{"compound": "BaAu2Al3", "space_group": "C2/m", "system": "(110) slab, 8.4 Å thick", "method": "r2SCAN", "DOS near EF (about ±0.2 eV) [states/eV per atom]": 0.451}
{"compound": "U2N2Te", "space_group": "I4/mmm", "system": "(101) surface, 11.0 Å film", "method": "PBEsol+SOC", "DOS near EF (about ±0.2 eV) [states/eV per atom]": 1.675, "largest single-site spin moment (m_max) [Bohr magnetons]": 1.621, "max. abs. orbital moment on a single atom [Bohr magnetons]": 2.580}
{"compound": "Sc3PdGe3", "space_group": "C2/m", "system": "(001) slab, 12.3 Å thick", "method": "r2SCAN", "DOS near EF (about ±0.2 eV) [states/eV per atom]": 0.673}
{"compound": "TiTaMn", "system": "slab cut parallel to the (110) plane, t ≈ 11 Å, outermost Mn atoms replaced with Hf", "method": "PBEsol", "DOS near EF (about ±0.2 eV) [states/eV per atom]": 0.991}
{"compound": "Ba2MgAu", "space_group": "R3m", "system": "(11-20) slab, 4.7 Å thick", "method": "vdW-DF-C09", "remark": "doubtful", "DOS near EF (about ±0.2 eV) [states/eV per atom]": 0.710}
{"compound": "CoPt3", "space_group": "I4/mmm", "system": "(100) slab, 7.6 Å thick", "method": "HSE06", "DOS near EF (about ±0.2 eV) [states/eV per atom]": 0.441, "near-EF spin polarization [%]": -20.77, "largest single-site spin moment (m_max) [Bohr magnetons]": 2.582}
{"compound": "LaPd2Ga", "space_group": "P63/mmc", "system": "(11-20) slab, 11.0 Å thick", "method": "r2SCAN", "DOS near EF (about ±0.2 eV) [states/eV per atom]": 0.500}
{"compound": "Ag2TcBr6", "space_group": "R-3", "system": "2D sheet, 2-layer stack", "method": "r2SCAN+rVV10", "DOS near EF (about ±0.2 eV) [states/eV per atom]": 1.115}
{"compound": "MnFeAl2", "space_group": "Cmcm", "method": "HSE06", "DOS near EF (about ±0.2 eV) [states/eV per atom]": 0.356, "near-EF spin polarization [%]": -42.09, "largest single-site spin moment (m_max) [Bohr magnetons]": 3.537}
{"compound": "Pt8PdAl2", "space_group": "C2/m", "system": "(001) slab, 11.9 Å thick", "method": "r2SCAN", "DOS near EF (about ±0.2 eV) [states/eV per atom]": 0.786}
{"compound": "VMnCoSi", "space_group": "F-43m", "method": "PBEsol", "DOS near EF (about ±0.2 eV) [states/eV per atom]": 0.873, "average electron speed at the Fermi level [10⁵ m/s]": 1.861, "near-EF spin polarization [%]": 76.12, "GH [GPa]": 94.22, "Hill Young's modulus EH [GPa]": 252.2, "single-crystal elastic constant C11 [GPa]": 333.1}
{"compound": "MgCo4Ge6", "space_group": "I-42m", "system": "(001) slab, 4.3 Å thick", "method": "vdW-DF3-opt2", "DOS near EF (about ±0.2 eV) [states/eV per atom]": 0.901}
{"compound": "TaGeSb", "system": "(100) film, about 7 Å thick (on the ordered crystal's own axes), with V for the outermost Ta", "method": "HSE06", "DOS near EF (about ±0.2 eV) [states/eV per atom]": 0.235, "near-EF spin polarization [%]": -76.57, "largest single-site spin moment (m_max) [Bohr magnetons]": 2.102}
{"compound": "MoCu", "space_group": "P4/mmm", "system": "(110) slab, 9.1 Å thick", "method": "MS1", "DOS near EF (about ±0.2 eV) [states/eV per atom]": 1.170}
{"compound": "BaCaZn", "space_group": "C2/m", "system": "(110) slab, 8.5 Å thick", "method": "WC", "DOS near EF (about ±0.2 eV) [states/eV per atom]": 1.088}
{"compound": "Ti4Fe", "space_group": "I4/m", "system": "(110) slab, 15.0 Å thick", "method": "r2SCAN", "DOS near EF (about ±0.2 eV) [states/eV per atom]": 1.098}